Computed values

We ran TASK on interstitial H near the interface of SiO2 on relaxed Si0.25Ge0.75(001) (1.8 Å into the Si0.25Ge0.75 from interface 2, bonded to 1 Ge + 1 Si at charge +1, bonded to 1 Si at charge -1) (remark: one site in one model; a metastable level in HSE06; the same calculation in HSE06 missed its lab check) and found that its thermodynamic charge transition level ε(+1/0) referenced to the Si₀.₂₅Ge₀.₇₅ valence band maximum is 0.01 eV.